crystal  symmetry  case  theory  offset of occupied surface levels above the VB edge [eV]  half the trace of the surface stress tensor (tensile positive) [N/m]
Ca3(PO4)2  R-3m  (10-11) face, outermost layer half a layer of Ca, subsurface Ca and O  r2SCAN  0.34  0.4